Simulation summary

compound  space group  system  functional  remark  result
a-GaZnO (Ga:Zn = 1:2)  -  O atom (bonded to 1 Ga and 2 Zn; 3.68 Å from the defect) at an O vacancy (charge 0; the missing O was bonded to 1 Ga and 3 Zn; nearest metals Zn at 1.4 Å, Ga at 1.7 Å, Zn at 2.5 Å, Zn at 2.7 Å and Zn at 2.8 Å)  LAK on r²SCAN geometries  such values missed their lab check; a learned potential made the glass  C_Q (e²qQ/h) of ¹⁷O 4.39 MHz
single S adatom on bare CoSi2(111), ending in a Si-Co-Si trilayer  -  -  r²SCAN+rVV10  -  shortest interatomic distance to Si at the top of the lowest hopping barrier 2.05 angstrom; vertical distance above the clean surface's outermost atom at the saddle of the minimum-barrier hop 1.44 angstrom; QTAIM (Bader) charge at the saddle point of the lowest-barrier hop -0.97 e; unsigned Hirshfeld spin moment of the adatom in the transition state for the easiest hop 0.00 μ_B
monoclinic HfO2  P21/c  Ba on Hf's site next to Ti on Hf's site, charge -2, atom: O with 1 Ti at 1.76 Å, 1 Hf at 2.11 Å and 1 Ba at 2.43 Å, 1.8 Å from the defect  HSE06 ΔSCF on r²SCAN geometries  such values missed their lab check  O 1s core-level shift relative to the same site in the perfect crystal -0.51 eV; O 1s XPS chemical shift vs. the mean of all oxygen sites in the defect-free crystal -0.77 eV
zinc blende AlN co-doped with 8.33% Be and 8.33% Sn on the cation sites  -  stress-free, one quasi-random Al40Be4Sn4N48 cell  HSE06 on r²SCAN+rVV10 geometries  this method missed its lab check  theoretical Eg (counting any defect levels) 3.86 eV
CMo  P6̄m2  Rh dopant on a Mo site (RhMo)  DFT (r2SCAN)  not checked against measurements  solution energy of Rh relative to bulk Rh and bulk Mo 1.81 eV
Ru/Si-terminated CsCl-type RuSi(110) precovered with 14.4 Si per nm², with CH₂N adsorbed  -  0.97 nm² cell  rev-vdW-DF2  -  smallest bond length between C of the adsorbate and Si of the surface 1.97 angstrom; smallest bond length between N of the adsorbate and Si of the surface 1.78 angstrom; intra-adsorbate C–H bond length 1.10 angstrom; intra-adsorbate C–N bond length 1.47 angstrom
β-phase Si₃N₄ (0001) surface with areal densities of 6.0 NH₂/nm² and 6.0 NH/nm²  -  gain peak (mostly the C-N stretch of N bonded to C and Mo) in the infrared difference spectrum (after less before, reacting groups only, field normal to the surface, 20 cm-1 line width) of the step N-H* + Mo(NtBu)2(NMe2)2 → N-Mo(NtBu)2(NMe2)* + HNMe2, 1.5 nm² cell  r²SCAN+rVV10  such values missed their lab check in r2SCAN+rVV10; the product may have lower forms  vibrational frequency in the harmonic approximation 1276 1/cm
gas-phase dissociative ionization e⁻ + Ru(CO)4(py) → Ru(CO)3(py)⁺ + CO + 2 e⁻  -  py: pyridine  ωB97M-V//ωB97X-D3(BJ)  not checked against measurements; far from the other functionals  0 K thermochemical threshold energy 7.26 eV
hydroxylated bixbyite In2O3(111), with 3.4 bridging OH per nm²  -  C atom (in C9H24HfN3; bonded to 3 H and N; C-N 1.45 Å) of the adsorbed product of the step O-H* + Hf(NEtMe)4 → O-Hf(NEtMe)3* + HNEtMe, coverage 0.56 per nm²  PBEsol ΔSCF on r²SCAN+rVV10 geometries  not checked against measurements; the product may have lower forms  C 1s core-level shift (CLS) vs. C bonded to 3 H and N in gas-phase TEMAH, averaged over 4 such atoms -1.15 eV
the reaction RhCl(CO)2* + H* → Rh(CO)2* + HCl* on Al/Rh-terminated RhAl(110) precovered with 11.9 H per nm²  -  1.01 nm² cell  r²SCAN+rVV10//rev-vdW-DF2  the same calculation in rev-vdW-DF2 missed its lab check on clean surfaces' barriers; the clean surface's value is doubtful  ΔEa,app (covered − clean), with gas-phase reference states 0.32 eV
α-cristobalite SiO₂(101) with a single-silanol density of 4.9 nm⁻²  -  reaction O-H* + BF3 → O-BF2* + HF (first ligand exchange), 1.63 nm² cell  r²SCAN+rVV10  -  zero-point energy correction to the activation barrier from the adsorbed state -0.03 eV; ZPE correction to the TS energy (relative to separated reactants) 0.03 eV; ΔE_ZPE for reactant adsorption before reaction 0.05 eV; change in zero-point energy from isolated reactants to isolated products -0.07 eV
MoO₂-covered Mo(111)  -  1.2 nm² cell  rev-vdW-DF2  -  work function at a coverage of 8.3 per nm² 5.97 eV; average Bader charge per adsorbate at a coverage of 8.3 nm⁻² -0.56 e; work function at a coverage of 10.0 per nm² 5.67 eV; average Bader charge per adsorbate at a coverage of 10.0 nm⁻² -0.48 e; work function at a coverage of 10.8 per nm² 5.89 eV; average Bader charge per adsorbate at a coverage of 10.8 nm⁻² -0.39 e
the product complex of the gas-phase ligand exchange ZrCl4 + GeH4 → ZrHCl3 + GeH3Cl  -  singlet  ωB97X-D3(BJ)  -  Zr–Cl separation for the bond that undergoes scission in the reaction 2.74 angstrom; Zr-Cl Mayer bond order (bond broken by the reaction) 0.35; Ge–H separation for the bond that undergoes scission in the reaction 2.83 angstrom; Ge-H Mayer bond order (bond broken by the reaction) 0.03; r_Zr–H (bond formed during the reaction) 1.84 angstrom; Mayer bond order (MBO) of the Zr–H bond created during the reaction 0.93
amorphous In-Zn oxide (In:Zn = 1:3)  -  Zn atom (bonded to 5 O; 3.69 Å from the defect) at an O vacancy (charge 0; the missing O was bonded to 1 In and 3 Zn; nearest metals In at 1.7 Å, Zn at 1.8 Å, Zn at 2.1 Å, Zn at 2.5 Å and In at 3.3 Å)  DFT (r2SCAN)  such values missed their lab check; a learned potential made the glass; it may ionize in a larger cell  ⁶⁷Zn NMR quadrupolar coupling parameter C_Q 11.5 MHz; quadrupolar asymmetry 0.80
Si₂H₆* → 2 SiH₃* reaction on silicon-terminated tetragonal MoSi₂(112) precovered with 16.9 fluorine atoms per nm²  -  1.24 nm² cell  rev-vdW-DF2  this method missed its lab check on clean surfaces' barriers; the layer has a lower arrangement that the search missed; the surface itself rearranges; the layer rearranges into a higher form than its reference, and a lower one may exist; may include a further rebuilding of the surface; only an estimate, as no saddle converged  transition-state energy relative to the gas-phase reactant 3.63 eV
1T-HfS₂  P3̄m1  Pb dopant on a Hf site (PbHf)  r²SCAN+rVV10 with HSE06 band edges  a lower state may be missing  maximum stable charge state, q_max 0.00 e
GaInO₄Zn  P2/m  Li–Zn complex (LiZn–ZnGa), Ga and Zn ordered in rows, charge -1, spin 1/2, about C1 symmetry, nucleus: In with 6 O at 2.14 to 2.25 Å, 3.11 Å from the atom with the most spin  r²SCAN on HSE06 geometries  the isotropic part lacks core polarization  ¹¹⁵In isotropic hyperfine constant -20.2 MHz; b(¹¹⁵In) (A∥ = a + 2b) -0.47 MHz
a-Si:H (10% H, H₁₂Si₁₀₈ cell)  -  reaction Si-H + HBr → Si-Br + H2 of one molecule with one Si-H bond, at one 1.49 Å bond picked for a low transition state, with the attacked Si bonded to H at 1.49, Si at 2.32, Si at 2.32 and Si at 2.35 Å, and the leaving H to 1 Si  PBE0-D3(BJ) on r²SCAN+rVV10 geometries  barely checked against measurements; a learned potential made the glass; other bonds change too; probably about 0.2 eV too low, to judge by coupled cluster on molecules; the highest of 3 saddles; a higher saddle may lie on the way  ETS − E(lowest state of the molecule beside the bond) 0.18 eV
ordered Hf₀.₅Zr₀.₅O₂  Pc  Si–O complex (Si_Hf–Oᵢ), polar orthorhombic phase, Hf and Zr in alternate (001) planes, charge -1, spin 1/2, about C1 symmetry, nucleus: O with 1 Si at 1.76 Å, 1 Hf at 2.18 Å and 1 Zr at 2.37 Å, 2.49 Å from the atom with the most spin  DD-PBE0 on HSE06 geometries  this charge is never the stable one  isotropic ¹⁷O hyperfine constant A_iso -10.9 MHz; uniaxial hyperfine constant b of the oxygen-17 nucleus (A∥ = a + 2b) -6.49 MHz; ¹⁷O quadrupole coupling constant -4.14 MHz; site spin magnetisation (Voronoi-cell integration) 0.037 electrons
added Hf atom in a-Si₃N₄  -  charge +4, mean over cells' lowest sites  DFT (r2SCAN)  this method missed its lab check; a learned potential made the glass; the guest binds to a flaw of the glass in some cells  nearest-neighbour distance from Hf 2.00 angstrom
bare Pd(111) slab  -  As atom (bonded to 3 Pd of the surface) of reacted AsH3 (split into As (on Pd) and 3 × H (on Pd)), coverage 0.95 per nm²  r²SCAN on r²SCAN+rVV10 geometries  other products may be lower  ground-state q_Bader(As) 0.38 e; Bader charge of As with the core hole (hole charge included) 0.02 e; number of electrons gained by the adsorbate on core-hole formation from Bader analysis, which overestimates the charge transfer 1.37
H-passivated Si(111)  -  reaction GeCl4(g) + H* → GeCl3* + HCl(g) (exchange with a surface group; the two bonds swap partners) at a surface Si atom, 1.15 nm² cell  r²SCAN+rVV10  -  zero-point energy correction to the activation energy from the adsorbed state -0.10 eV; ZPE correction to the transition state energy, referenced to the separated reactants -0.09 eV; ΔE_ZPE of adsorption, prior to reaction 0.01 eV; zero-point vibrational energy (ZPVE) correction to the reaction energy between separated reactants and separated products -0.05 eV
Ag at the Σ5 (310)[001] symmetric tilt grain boundary in fcc Ir  -  substituting for Ir, 4.28 solute atoms per nm²  DFT (r2SCAN)  the solute changed the boundary's structure  smallest distance between an silver atom and any iridium atom 2.76 angstrom; Bader-analysis charge state of the silver solute (negative = electrons gained) 0.27 e; segregation-induced normal expansion of the grain boundary, relative to the undecorated boundary 0.04 angstrom
4H-CSi  P6₃mc  Hg dopant on a Si site (HgSi), 4H polytype, charge 0, spin 1, on the hexagonal site of Si, about Cs symmetry  PBEsol on HSE06 geometries  such values missed their lab check; not corrected for spin contamination; values under 150 MHz may be the supercell's  spin-spin dipolar zero-field splitting parameter D 1618 MHz; magnitude of the zero-field splitting parameter E (spin-spin contribution only) 4 MHz